DFT results

Crystal, Space group, Case, Theory, Remark, Substitutional energy [eV]
GeSb4STe6, P-3m1, "Cd_Sb center (next to 6 Te), 1-in-16 replacement", LDA, doubtful: it includes the strain energy of another functional's geometry, -0.16